DFT results

When Rh$_{4}$Ge$_{5}$ (space group P-4c2, no. 116) is calculated with r2SCAN+rVV10, the theoretical density is 9.02 g/cm³, the energy relative to competing phases is 8 meV/atom, the energy of cohesion is 5.34 eV atom⁻¹ and the density of states at the Fermi level is 0.06 per eV per atom.
We ran r2SCAN+U on Ca$_{8}$La$_{8}$Fe$_{8}$Sn$_{7}$RuO$_{48}$ (space group P1, no. 1) (remark: the magnetic order is undecided) and found that its max. atomic moment is 4.02 Bohr magnetons, its magnetization is 0.02 T and its energy change from FM to the most stable non-FM ordering is -20 meV per magnetic atom.